Computed values

| Compound | Symmetry | Case | Theory | Remark | Result | experimental value |
|---|---|---|---|---|---|---|
| gamma-Ca2SiO4 | - | - | evGW0@PBEsol | - | calculated minimum vertical band gap 6.952 eV | - |
| HfB | Pnma | on the lattice of TiB | LDA | - | calculated bandgap 0.00 eV | unstrained HfB (phase not stated): band gap 0 eV (a metal, no gap) |
| ZrGeO4 | Cmmm | - | rSCAN | - | electron band mass 0.40 m_0 | - |
| RaSr2Se3 | P-3m1 | - | PBEsol | - | elastic constant C13 30.40 GPa; elastic constant C33 68.43 GPa; elastic constant C44 34.34 GPa; Voigt-Reuss-Hill Poisson ratio ν_VRH 0.250; polycrystalline longitudinal elastic wave velocity v_l 3.732 km s⁻¹; isotropic aggregate V_S 2.155 km s⁻¹ | - |
| AgTlSnCl3F3 | P1 | - | r2SCAN | - | calculated bandgap 3.09 eV | - |
| Au3AgZn4 | R-3m | at 20 GPa | r2SCAN | - | average volume per atom 13.9 Å^3/atom | - |
| AlSBr | Pmn2_1 | - | rVV10 | without LO-TO splitting | ω_max(Γ) 453 cm^-1 | - |
| K2HfWO6 | Fm-3m | - | PET-MAD-S 1.6 (machine-learned potential) | - | bulk modulus B_0 171 GPa | - |